Computed values

When Ta on Cd's site in zinc-blende CdTe (F-43m) (charge +3, atom: Cd with 4 Te at 2.80 to 3.10 Å, 4.8 Å from the defect) is calculated with r2SCAN ΔSCF (remark: such values missed their lab check, which had only other elements), the Cd 3d binding energy shift with respect to the pristine bulk is 0.83 eV, the initial-state component of the cadmium 3d XPS chemical shift, referenced to the defect-free host is 0.85 eV and the final-state contribution to the Cd 3d core-level shift relative to the perfect crystal is -0.02 eV.